Relaxed structures from a DFT study of Mg at the coincidence interface of Ru(0001) with Ta-terminated WC-type TaN(0001)

They can include metastable forms and reference structures, such as a clean host or a free molecule. Learned potentials proposed many of the starting structures, and made any amorphous part.

A periodic cell (MgN39Ru95Ta52), relaxed in r2SCAN with the first 42 atoms held:
187
Lattice="10.8172 0 0 -5.4086 9.368 0 -5.4086 3.1227 23.8692" pbc="T T T"
Ru -0.046 1.542 0.071
Ru 8.016 1.461 0.108
Ru 2.66 1.69 0.108
Ru -1.348 3.868 0.1
Ru 1.404 4 0.096
Ru -2.651 6.147 0.096
Ru -0.004 6.244 0.089
Ru 5.537 6.213 0.108
Ru 2.725 6.268 0.1
Ru -4.056 8.632 0.071
Ru -1.39 8.596 0.1
Ru 1.235 8.585 0.096
Ru 4.089 8.559 0.071
Ru 5.303 1.584 0.248
Ru 6.787 3.802 0.248
Ru 4.124 3.978 0.248
N 0.848 2.87 20.222
N -6.237 6.509 20.219
N -3.352 7.193 20.222
N 2.492 8.669 20.222
N -5.413 9.367 20.196
N -2.526 10.082 20.219
N -7.475 11.509 20.219
N 3.747 3.616 20.254
N -4.156 4.309 20.254
N -1.231 5.017 20.259
N 1.672 5.795 20.259
N -0.453 7.92 20.259
N 0.396 10.807 20.254
Ta 5.404 3.121 21.706
Ta -2.441 3.787 21.707
Ta 0.52 4.522 21.709
Ta 3.342 5.363 21.707
Ta -4.619 5.99 21.709
Ta -1.757 6.651 21.709
Ta 1.225 7.559 21.709
Ta -6.657 8.221 21.673
Ta -3.798 8.862 21.673
Ta -0.914 9.583 21.707
Ta -8.734 10.367 21.709
Ta -5.783 11.017 21.673
Ta -2.886 11.743 21.709
Ru -1.377 2.306 2.246
Ru 0 4.678 2.219
Ru -1.354 7.029 2.22
Ru 1.359 7.028 2.22
Ru -5.407 9.367 2.235
Ru -2.722 9.408 2.246
Ru 6.757 2.299 2.331
Ru 1.323 2.351 2.26
Ru 4.022 2.37 2.317
Ru -2.69 4.664 2.266
Ru 2.716 4.704 2.27
Ru 5.451 4.701 2.318
Ru -4.033 7.048 2.256
Ru 4.102 7.021 2.25
Ru 2.714 9.336 2.256
Ru -0.02 9.366 2.267
Ru 0.007 6.244 4.343
Ru 8.123 1.539 4.38
Ru -0.002 1.559 4.364
Ru 2.69 1.57 4.377
Ru 5.403 1.555 4.401
Ru -1.346 3.895 4.367
Ru 1.352 3.908 4.361
Ru 4.063 3.914 4.411
Ru 6.777 3.896 4.403
Ru 2.719 6.249 4.364
Ru -2.688 6.25 4.356
Ru 5.43 6.259 4.378
Ru -4.048 8.597 4.365
Ru -1.354 8.588 4.358
Ru 1.358 8.578 4.369
Ru 4.07 8.577 4.366
Ru -1.347 2.337 6.518
Ru 1.347 2.339 6.536
Ru 4.053 2.342 6.529
Ru 6.775 2.34 6.549
Ru -2.689 4.701 6.511
Ru -0.008 4.673 6.506
Ru 2.715 4.673 6.532
Ru 5.415 4.694 6.527
Ru -4.039 7.042 6.536
Ru -1.341 7.044 6.502
Ru 1.38 7.021 6.51
Ru 4.084 7.022 6.533
Ru 2.724 9.342 6.524
Ru -5.399 9.368 6.531
Ru -2.696 9.383 6.53
Ru 0.023 9.361 6.517
Ru 8.131 1.514 8.618
Ru -0.016 1.551 8.648
Ru 5.417 1.556 8.613
Ru -1.393 3.892 8.625
Ru 1.332 3.89 8.614
Ru 6.775 3.93 8.617
Ru 0.018 6.244 8.565
Ru 2.753 6.212 8.621
Ru -2.68 6.287 8.613
Ru -1.328 8.628 8.617
Ru 1.402 8.572 8.648
Ru 2.694 1.577 8.659
Ru 4.079 3.888 8.684
Ru 5.458 6.255 8.658
Ru -4.038 8.619 8.658
Ru 4.092 8.568 8.655
Ru -0.086 4.726 10.65
Ru 1.398 6.905 10.669
Ru -1.228 7.098 10.669
Ru -1.373 2.365 10.826
Ru 1.278 2.383 10.806
Ru 4.054 2.36 10.839
Mg 6.803 2.371 10.769
Ru 2.683 4.598 10.766
Ru 5.394 4.689 10.838
Ru -2.682 4.818 10.796
Ru 4.132 6.945 10.813
Ru -3.957 7.083 10.807
Ru 0.088 9.333 10.783
Ru -5.405 9.37 10.841
Ru -2.627 9.435 10.819
Ru 2.745 9.222 10.857
Ta 2.494 2.362 13.089
Ta 5.345 3.113 13.102
Ta -2.475 3.791 13.072
Ta 0.515 4.53 13.069
Ta 3.309 5.381 13.074
Ta -4.629 6.003 13.079
Ta -1.772 6.665 13.083
Ta 1.192 7.551 13.082
Ta -6.658 8.209 13.098
Ta -3.799 8.863 13.09
Ta -0.901 9.603 13.09
Ta 2.089 10.306 13.109
Ta -5.795 11.009 13.094
N 3.742 3.617 14.533
N -4.171 4.311 14.533
N -1.247 5.018 14.517
N 1.652 5.796 14.532
N -0.466 7.915 14.537
N 0.374 10.802 14.55
N -2.07 2.14 14.559
N 0.837 2.869 14.559
N 4.565 6.51 14.566
N -3.365 7.196 14.562
N 2.481 8.672 14.565
N -5.422 9.361 14.581
N -2.539 10.075 14.567
Ta 0.409 4.566 15.948
Ta 2.486 2.406 15.961
Ta 5.398 3.122 15.96
Ta -2.503 3.831 15.952
Ta 3.318 5.294 15.956
Ta -4.587 5.997 15.958
Ta -1.68 6.714 15.953
Ta 1.225 7.449 15.956
Ta -6.672 8.168 15.967
Ta -3.761 8.881 15.964
Ta -0.858 9.604 15.962
Ta 2.059 10.329 15.965
Ta -5.832 11.047 15.962
N 0.828 2.89 17.391
N 3.737 3.609 17.396
N -4.166 4.316 17.394
N -1.252 5.038 17.391
N 1.653 5.77 17.393
N -6.25 6.482 17.393
N -3.336 7.194 17.393
N -0.434 7.921 17.395
N 2.475 8.648 17.395
N -5.419 9.367 17.39
N -2.507 10.089 17.394
N 0.398 10.807 17.399
N -7.501 11.528 17.392
Ta 5.401 3.122 18.835
Ta -2.496 3.835 18.829
Ta 0.417 4.567 18.833
Ta 3.323 5.292 18.83
Ta -4.58 5.997 18.828
Ta -1.672 6.714 18.834
Ta 1.232 7.449 18.835
Ta -6.668 8.168 18.817
Ta -3.753 8.881 18.816
Ta -0.849 9.604 18.832
Ta -8.752 10.327 18.829
Ta -5.827 11.049 18.816
Ta -2.916 11.775 18.828

A periodic cell (MgN39Ru95Ta52), relaxed in r2SCAN with the first 42 atoms held:
187
Lattice="10.8172 0 0 -5.4086 9.368 0 -5.4086 3.1227 23.8692" pbc="T T T"
Ru -0.046 1.542 0.071
Ru 8.016 1.461 0.108
Ru 2.66 1.69 0.108
Ru -1.348 3.868 0.1
Ru 1.404 4 0.096
Ru -2.651 6.147 0.096
Ru -0.004 6.244 0.089
Ru 5.537 6.213 0.108
Ru 2.725 6.268 0.1
Ru -4.056 8.632 0.071
Ru -1.39 8.596 0.1
Ru 1.235 8.585 0.096
Ru 4.089 8.559 0.071
Ru 5.303 1.584 0.248
Ru 6.787 3.802 0.248
Ru 4.124 3.978 0.248
N 0.848 2.87 20.222
N -6.237 6.509 20.219
N -3.352 7.193 20.222
N 2.492 8.669 20.222
N -5.413 9.367 20.196
N -2.526 10.082 20.219
N -7.475 11.509 20.219
N 3.747 3.616 20.254
N -4.156 4.309 20.254
N -1.231 5.017 20.259
N 1.672 5.795 20.259
N -0.453 7.92 20.259
N 0.396 10.807 20.254
Ta 5.404 3.121 21.706
Ta -2.441 3.787 21.707
Ta 0.52 4.522 21.709
Ta 3.342 5.363 21.707
Ta -4.619 5.99 21.709
Ta -1.757 6.651 21.709
Ta 1.225 7.559 21.709
Ta -6.657 8.221 21.673
Ta -3.798 8.862 21.673
Ta -0.914 9.583 21.707
Ta -8.734 10.367 21.709
Ta -5.783 11.017 21.673
Ta -2.886 11.743 21.709
Ru -0.009 4.678 2.217
Ru -1.365 7.028 2.221
Ru 1.348 7.025 2.218
Ru 4.094 7.02 2.247
Ru -5.419 9.367 2.245
Ru -1.389 2.302 2.254
Ru 6.75 2.294 2.321
Ru 1.314 2.35 2.256
Ru 4.012 2.368 2.315
Ru -2.702 4.667 2.277
Ru 2.707 4.703 2.27
Ru 5.441 4.702 2.317
Ru -4.042 7.047 2.263
Ru 2.703 9.337 2.262
Ru -2.732 9.406 2.251
Ru -0.032 9.366 2.275
Ru -0.012 6.242 4.341
Ru 8.103 1.538 4.401
Ru -0.014 1.556 4.361
Ru 2.672 1.57 4.379
Ru 5.38 1.554 4.393
Ru -1.364 3.898 4.353
Ru 1.336 3.908 4.364
Ru 4.046 3.913 4.409
Ru 6.758 3.899 4.398
Ru -2.707 6.245 4.364
Ru 2.7 6.246 4.367
Ru 5.412 6.256 4.381
Ru -4.067 8.597 4.372
Ru -1.369 8.592 4.365
Ru 1.332 8.572 4.352
Ru 4.057 8.575 4.363
Ru -1.371 2.332 6.487
Ru 1.322 2.338 6.538
Ru 4.032 2.334 6.538
Ru 6.745 2.343 6.499
Ru -2.723 4.689 6.531
Ru -0.033 4.672 6.505
Ru 2.68 4.672 6.53
Ru 5.393 4.692 6.54
Ru -4.066 7.04 6.53
Ru -1.365 7.042 6.498
Ru 1.346 7.009 6.504
Ru 4.057 7.019 6.534
Ru 2.698 9.341 6.489
Ru -5.43 9.371 6.538
Ru -2.722 9.383 6.531
Ru 0.005 9.372 6.534
Ru -1.41 3.901 8.623
Ru 1.285 3.887 8.627
Ru -0.025 6.233 8.575
Ru 2.712 6.208 8.627
Ru -2.714 6.289 8.619
Ru 1.35 8.52 8.621
Ru -1.351 8.631 8.619
Ru -0.035 1.542 8.655
Ru 2.656 1.586 8.672
Ru 5.373 1.567 8.659
Ru 4.03 3.891 8.66
Ru 6.725 3.935 8.659
Ru 5.422 6.255 8.671
Ru 4.077 8.545 8.668
Ru -4.07 8.615 8.657
Mg 8.057 1.508 8.755
Ru -0.164 4.716 10.693
Ru 1.347 6.877 10.679
Ru -1.28 7.115 10.667
Ru 0.094 9.372 10.747
Ru 1.214 2.38 10.821
Ru 4.057 2.355 10.808
Ru 2.634 4.597 10.776
Ru 5.363 4.652 10.803
Ru -2.795 4.756 10.761
Ru 4.077 6.928 10.811
Ru -3.966 7.092 10.827
Ru -5.435 9.358 10.827
Ru -2.675 9.437 10.817
Ru -1.479 2.312 10.918
Ru 6.675 2.413 10.944
Ru 2.712 9.142 10.938
Ta 2.538 2.371 13.072
Ta 5.428 3.122 13.101
Ta -2.414 3.808 13.085
Ta 0.544 4.532 13.082
Ta 3.346 5.357 13.078
Ta -4.607 5.994 13.072
Ta -1.731 6.647 13.079
Ta 1.238 7.564 13.083
Ta -6.647 8.214 13.102
Ta -3.789 8.86 13.091
Ta -0.898 9.58 13.068
Ta 2.112 10.38 13.077
Ta -5.763 11.031 13.099
N 3.751 3.614 14.54
N -4.143 4.309 14.536
N -1.21 5.025 14.538
N 1.681 5.801 14.535
N -0.441 7.918 14.528
N 0.404 10.808 14.541
N -2.052 2.15 14.57
N 0.861 2.875 14.564
N 4.585 6.509 14.564
N -3.345 7.191 14.554
N 2.503 8.673 14.564
N -5.403 9.367 14.583
N -2.516 10.076 14.558
Ta 2.502 2.406 15.957
Ta 5.41 3.122 15.959
Ta -2.485 3.836 15.958
Ta 0.43 4.569 15.956
Ta 3.336 5.294 15.956
Ta -4.57 5.998 15.956
Ta -1.661 6.716 15.952
Ta 1.245 7.453 15.955
Ta -6.656 8.171 15.964
Ta -3.743 8.881 15.961
Ta -0.839 9.606 15.952
Ta 2.076 10.33 15.96
Ta -5.815 11.05 15.966
N 0.841 2.89 17.394
N 3.748 3.609 17.395
N -4.155 4.317 17.395
N -1.239 5.041 17.395
N 1.666 5.772 17.396
N -6.237 6.483 17.393
N -3.324 7.195 17.391
N -0.422 7.923 17.394
N 2.487 8.649 17.394
N -5.406 9.367 17.391
N -2.495 10.089 17.391
N 0.408 10.807 17.395
N -7.489 11.529 17.394
Ta 5.407 3.121 18.834
Ta -2.49 3.835 18.83
Ta 0.424 4.568 18.835
Ta 3.329 5.293 18.83
Ta -4.574 5.998 18.827
Ta -1.666 6.715 18.833
Ta 1.238 7.45 18.834
Ta -6.661 8.169 18.816
Ta -3.747 8.882 18.815
Ta -0.843 9.604 18.829
Ta -8.746 10.328 18.828
Ta -5.821 11.05 18.816
Ta -2.91 11.775 18.827

A periodic cell (MgN39Ru95Ta52), relaxed in r2SCAN with the first 42 atoms held:
187
Lattice="10.8172 0 0 -5.4086 9.368 0 -5.4086 3.1227 23.8692" pbc="T T T"
Ru -0.046 1.542 0.071
Ru 8.016 1.461 0.108
Ru 2.66 1.69 0.108
Ru -1.348 3.868 0.1
Ru 1.404 4 0.096
Ru -2.651 6.147 0.096
Ru -0.004 6.244 0.089
Ru 5.537 6.213 0.108
Ru 2.725 6.268 0.1
Ru -4.056 8.632 0.071
Ru -1.39 8.596 0.1
Ru 1.235 8.585 0.096
Ru 4.089 8.559 0.071
Ru 5.303 1.584 0.248
Ru 6.787 3.802 0.248
Ru 4.124 3.978 0.248
N 0.848 2.87 20.222
N -6.237 6.509 20.219
N -3.352 7.193 20.222
N 2.492 8.669 20.222
N -5.413 9.367 20.196
N -2.526 10.082 20.219
N -7.475 11.509 20.219
N 3.747 3.616 20.254
N -4.156 4.309 20.254
N -1.231 5.017 20.259
N 1.672 5.795 20.259
N -0.453 7.92 20.259
N 0.396 10.807 20.254
Ta 5.404 3.121 21.706
Ta -2.441 3.787 21.707
Ta 0.52 4.522 21.709
Ta 3.342 5.363 21.707
Ta -4.619 5.99 21.709
Ta -1.757 6.651 21.709
Ta 1.225 7.559 21.709
Ta -6.657 8.221 21.673
Ta -3.798 8.862 21.673
Ta -0.914 9.583 21.707
Ta -8.734 10.367 21.709
Ta -5.783 11.017 21.673
Ta -2.886 11.743 21.709
Ru -0.006 4.681 2.22
Ru -1.362 7.031 2.221
Ru 1.352 7.027 2.226
Ru -5.417 9.369 2.242
Ru -2.727 9.41 2.247
Ru -1.381 2.31 2.26
Ru 6.749 2.302 2.316
Ru 1.319 2.354 2.257
Ru 4.017 2.371 2.321
Ru -2.696 4.667 2.272
Ru 2.71 4.705 2.267
Ru 5.448 4.703 2.318
Ru -4.042 7.049 2.268
Ru 4.098 7.026 2.253
Ru 2.713 9.339 2.26
Ru -0.03 9.369 2.265
Ru -0.003 6.252 4.344
Ru 1.338 8.579 4.348
Ru -0.014 1.57 4.359
Ru 2.683 1.576 4.385
Ru 5.392 1.564 4.408
Ru 8.11 1.552 4.37
Ru -1.357 3.897 4.365
Ru 1.342 3.911 4.358
Ru 4.056 3.917 4.411
Ru 6.765 3.9 4.409
Ru -2.705 6.254 4.364
Ru 2.701 6.252 4.353
Ru 5.426 6.26 4.377
Ru -4.053 8.597 4.362
Ru -1.364 8.596 4.36
Ru 4.06 8.584 4.391
Ru -1.37 2.332 6.544
Ru 1.331 2.348 6.536
Ru 4.048 2.345 6.549
Ru 6.763 2.348 6.545
Ru -2.715 4.704 6.526
Ru -0.019 4.682 6.496
Ru 2.688 4.679 6.517
Ru 5.407 4.7 6.548
Ru 1.366 7.025 6.506
Ru 4.068 7.019 6.487
Ru -1.357 7.053 6.503
Ru -5.405 9.377 6.484
Ru -2.708 9.387 6.534
Ru 0.002 9.376 6.521
Ru 2.703 9.379 6.485
Ru -4.061 7.051 6.552
Ru -1.397 3.904 8.617
Ru 1.31 3.895 8.619
Ru 2.719 6.2 8.608
Ru -2.697 6.296 8.629
Ru -0.003 6.252 8.567
Ru -1.338 8.639 8.626
Ru 1.362 8.57 8.608
Ru -0.019 1.58 8.658
Ru 2.676 1.587 8.671
Ru 5.419 1.569 8.663
Ru 8.105 1.555 8.669
Ru 4.048 3.904 8.666
Ru 6.75 3.916 8.669
Ru 5.445 6.249 8.691
Ru -4.025 8.623 8.662
Mg 4.083 8.561 8.743
Ru 1.379 6.92 10.642
Ru -0.117 4.74 10.673
Ru -1.246 7.114 10.687
Ru -1.422 2.365 10.795
Ru 1.25 2.4 10.816
Ru 4.099 2.356 10.824
Ru 6.736 2.377 10.821
Ru 2.654 4.607 10.765
Ru 5.4 4.635 10.811
Ru -2.75 4.764 10.78
Ru -3.973 7.099 10.81
Ru -2.653 9.442 10.817
Ru 0.099 9.383 10.76
Ru 2.726 9.265 10.905
Ru 4.074 6.882 10.965
Ru -5.379 9.391 10.952
Ta 2.522 2.362 13.075
Ta 5.413 3.116 13.098
Ta -2.437 3.784 13.076
Ta 0.526 4.518 13.077
Ta 3.351 5.337 13.089
Ta -4.623 5.995 13.083
Ta -1.762 6.637 13.081
Ta 1.209 7.55 13.07
Ta -6.642 8.235 13.098
Ta -3.792 8.863 13.099
Ta -0.908 9.564 13.074
Ta 2.07 10.347 13.079
Ta -5.778 11.024 13.095
N 3.753 3.608 14.541
N -4.155 4.305 14.538
N -1.226 5.014 14.528
N 1.672 5.79 14.525
N -0.453 7.905 14.529
N 0.393 10.8 14.539
N -2.064 2.136 14.562
N 0.855 2.864 14.563
N 4.581 6.504 14.573
N -3.354 7.188 14.562
N 2.487 8.659 14.562
N -5.406 9.367 14.588
N -2.521 10.073 14.566
Ta 1.238 7.445 15.95
Ta 2.499 2.402 15.958
Ta 5.407 3.116 15.959
Ta -2.492 3.828 15.955
Ta 0.423 4.561 15.952
Ta 3.331 5.289 15.959
Ta -4.577 5.994 15.96
Ta -1.668 6.71 15.953
Ta -6.663 8.166 15.967
Ta -3.749 8.878 15.966
Ta -0.847 9.599 15.955
Ta 2.07 10.322 15.959
Ta -5.822 11.045 15.963
N 0.837 2.887 17.393
N 3.745 3.605 17.396
N -4.159 4.313 17.396
N -1.244 5.035 17.393
N 1.661 5.769 17.394
N -6.242 6.48 17.394
N -3.328 7.191 17.394
N -0.426 7.918 17.393
N 2.481 8.645 17.393
N -5.411 9.365 17.391
N -2.498 10.086 17.393
N 0.405 10.803 17.395
N -7.494 11.525 17.392
Ta 5.405 3.119 18.835
Ta -2.492 3.833 18.829
Ta 0.421 4.566 18.833
Ta 3.327 5.291 18.83
Ta -4.576 5.996 18.828
Ta -1.668 6.713 18.834
Ta 1.236 7.448 18.833
Ta -6.664 8.168 18.816
Ta -3.749 8.88 18.816
Ta -0.845 9.602 18.83
Ta -8.748 10.325 18.827
Ta -5.824 11.048 18.816
Ta -2.912 11.774 18.828

A periodic cell (MgN39Ru95Ta52), relaxed in r2SCAN with the first 42 atoms held:
187
Lattice="10.8172 0 0 -5.4086 9.368 0 -5.4086 3.1227 23.8692" pbc="T T T"
Ru -0.046 1.542 0.071
Ru 8.016 1.461 0.108
Ru 2.66 1.69 0.108
Ru -1.348 3.868 0.1
Ru 1.404 4 0.096
Ru -2.651 6.147 0.096
Ru -0.004 6.244 0.089
Ru 5.537 6.213 0.108
Ru 2.725 6.268 0.1
Ru -4.056 8.632 0.071
Ru -1.39 8.596 0.1
Ru 1.235 8.585 0.096
Ru 4.089 8.559 0.071
Ru 5.303 1.584 0.248
Ru 6.787 3.802 0.248
Ru 4.124 3.978 0.248
N 0.848 2.87 20.222
N -6.237 6.509 20.219
N -3.352 7.193 20.222
N 2.492 8.669 20.222
N -5.413 9.367 20.196
N -2.526 10.082 20.219
N -7.475 11.509 20.219
N 3.747 3.616 20.254
N -4.156 4.309 20.254
N -1.231 5.017 20.259
N 1.672 5.795 20.259
N -0.453 7.92 20.259
N 0.396 10.807 20.254
Ta 5.404 3.121 21.706
Ta -2.441 3.787 21.707
Ta 0.52 4.522 21.709
Ta 3.342 5.363 21.707
Ta -4.619 5.99 21.709
Ta -1.757 6.651 21.709
Ta 1.225 7.559 21.709
Ta -6.657 8.221 21.673
Ta -3.798 8.862 21.673
Ta -0.914 9.583 21.707
Ta -8.734 10.367 21.709
Ta -5.783 11.017 21.673
Ta -2.886 11.743 21.709
Ru -0.008 4.675 2.223
Ru -1.363 7.03 2.228
Ru 1.354 7.026 2.218
Ru -5.413 9.364 2.235
Ru -1.385 2.305 2.251
Ru 1.314 2.348 2.268
Ru 6.748 2.299 2.327
Ru 4.016 2.365 2.323
Ru -2.696 4.66 2.275
Ru 2.71 4.702 2.267
Ru 5.444 4.701 2.318
Ru -4.04 7.048 2.258
Ru 4.095 7.02 2.251
Ru 2.705 9.334 2.259
Ru -2.728 9.407 2.251
Ru -0.03 9.365 2.272
Ru 1.343 3.906 4.349
Ru -0.006 6.249 4.333
Ru -0.011 1.549 4.363
Ru 8.1 1.531 4.374
Ru 2.677 1.568 4.386
Ru 5.395 1.557 4.413
Ru -1.358 3.887 4.386
Ru 4.052 3.911 4.407
Ru 6.755 3.887 4.401
Ru 2.707 6.246 4.365
Ru -2.703 6.252 4.359
Ru 5.417 6.256 4.385
Ru -4.06 8.593 4.371
Ru -1.367 8.587 4.367
Ru 1.344 8.572 4.362
Ru 4.056 8.574 4.374
Ru -1.371 2.309 6.474
Ru 1.317 2.345 6.55
Ru 4.042 2.333 6.546
Ru -2.725 4.694 6.473
Ru -0.008 4.683 6.46
Ru 2.685 4.668 6.529
Ru 5.402 4.681 6.546
Ru -4.055 7.036 6.536
Ru -1.358 7.036 6.513
Ru 1.357 7.009 6.507
Ru 4.061 7.013 6.538
Ru 2.7 9.347 6.543
Ru -5.416 9.362 6.533
Ru -2.717 9.38 6.532
Ru 0.007 9.362 6.524
Ru 6.77 2.342 6.561
Mg -1.441 3.848 8.634
Ru 1.301 3.878 8.633
Ru 2.718 6.207 8.626
Ru -2.711 6.306 8.64
Ru -0.009 6.253 8.591
Ru 1.368 8.539 8.629
Ru -1.35 8.629 8.619
Ru -0.025 1.519 8.661
Ru 8.076 1.473 8.69
Ru 2.66 1.581 8.668
Ru 5.409 1.56 8.669
Ru 4.033 3.889 8.662
Ru 6.715 3.906 8.681
Ru 5.433 6.246 8.669
Ru -4.069 8.608 8.655
Ru 4.063 8.559 8.661
Ru -0.242 4.685 10.712
Ru 1.347 6.866 10.69
Ru -1.276 7.122 10.678
Ru 4.079 2.344 10.829
Ru 1.22 2.378 10.817
Ru 6.712 2.381 10.815
Ru 2.642 4.596 10.765
Ru 5.343 4.621 10.817
Ru 4.083 6.943 10.821
Ru -3.979 7.114 10.817
Ru 2.688 9.2 10.832
Ru -5.434 9.357 10.842
Ru -2.68 9.438 10.82
Ru 0.075 9.373 10.77
Ru -1.459 2.306 10.915
Ru -2.844 4.818 10.868
Ta 2.518 2.371 13.07
Ta 5.409 3.119 13.097
Ta -2.43 3.794 13.083
Ta 0.546 4.56 13.052
Ta 3.343 5.366 13.072
Ta -4.619 5.997 13.074
Ta -1.747 6.657 13.091
Ta 1.223 7.572 13.083
Ta -6.659 8.219 13.096
Ta -3.793 8.861 13.094
Ta -0.909 9.582 13.076
Ta 2.098 10.366 13.073
Ta -5.771 11.004 13.097
N 3.75 3.616 14.53
N -4.152 4.313 14.533
N -1.223 5.028 14.53
N 1.671 5.804 14.529
N -0.448 7.919 14.532
N 0.401 10.809 14.535
N -2.059 2.143 14.566
N 0.851 2.883 14.554
N 4.577 6.512 14.564
N -3.352 7.192 14.56
N 2.497 8.676 14.564
N -5.411 9.366 14.584
N -2.524 10.081 14.559
Ta 0.425 4.569 15.948
Ta 2.498 2.409 15.954
Ta 5.407 3.124 15.955
Ta -2.489 3.835 15.956
Ta 3.331 5.295 15.953
Ta -4.576 5.998 15.956
Ta -1.666 6.717 15.954
Ta 1.24 7.454 15.954
Ta -6.661 8.171 15.964
Ta -3.749 8.883 15.963
Ta -0.845 9.608 15.955
Ta 2.073 10.331 15.958
Ta -5.819 11.052 15.963
N 0.838 2.892 17.39
N 3.745 3.61 17.393
N -4.159 4.318 17.393
N -1.243 5.04 17.393
N 1.663 5.773 17.392
N -6.241 6.484 17.392
N -3.328 7.195 17.392
N -0.425 7.924 17.394
N 2.483 8.651 17.393
N -5.41 9.368 17.39
N -2.498 10.091 17.391
N 0.406 10.809 17.394
N -7.492 11.53 17.392
Ta 5.405 3.122 18.833
Ta -2.492 3.836 18.829
Ta 0.422 4.568 18.832
Ta 3.327 5.294 18.828
Ta -4.576 5.998 18.827
Ta -1.667 6.715 18.834
Ta 1.237 7.451 18.834
Ta -6.663 8.169 18.816
Ta -3.749 8.882 18.815
Ta -0.845 9.605 18.829
Ta -8.747 10.328 18.827
Ta -5.823 11.05 18.815
Ta -2.912 11.776 18.826
